DFT results

Task: estimate the AM05 result for orthorhombic ZnSn5 (Cmmm, no. 65).
Answer: DOS near E_F (about ±0.2 eV) 0.519 states/eV per atom

Q: What does DFT (PBEsol) give for trigonal Zr2TaSiC4 (P3m1, no. 156) (ε_biax = +1.5% in the (11-20) plane)?
A: The DOS near E_F (about ±0.2 eV) is 0.394 states/eV per atom, the E(ε) − E(0) is 5.929 meV/atom and the average in-plane normal stress (+ tensile, − compressive) is 4.500 GPa.